Simulation summary

| Formula | Space group | Case | Functional | Remark | Result |
|---|---|---|---|---|---|
| Ruddlesden–Popper Sr3Ti2O7 | - | - | r²SCAN | - | directionally averaged hole effective mass (harmonic mean) 1.403 m_0 |
| Au2CoGeS4 | Pmn2_1 | spins ferromagnetic | r²SCAN | - | atomic volume 21 Å3/atom |
| B5PBi2Sb2 | I-4m2 | - | SCAN+rVV10 | - | D(E) averaged from about 0.2 eV below to about 0.2 eV above EF 0.028 states/eV per atom |
| C16H24I4CuN2 | C2 | - | PBEsol+DMFT | doubtful: the run may have ended in a false, metastable or unconverged electronic or spin state | largest paramagnetic-state d-shell local moment at long times 0.045 μ_B; largest instantaneous d-shell magnetic moment 0.264 μ_B; QP mass enhancement 1.005 |
| DyAgCu4 | F-43m | - | GGA-PBEsol | - | calculated E_gap 0.0 eV |
| Fe3PtPdNi7 | Pmmm | +5.4% shear strain between [010] and [001] | LDA | - | net spin moment 1.1 Bohr magnetons per atom |
| Na4TeO5 | I4 | +1% biaxial strain in the (110) plane, other dimensions held | r²SCAN | - | calculated lowest direct bandgap 2.570 eV |
| HfZr3Ti3Ga | P3m1 | - | PET-MAD-S 1.6 (machine-learned potential) | - | formation energy -0.1 eV/atom |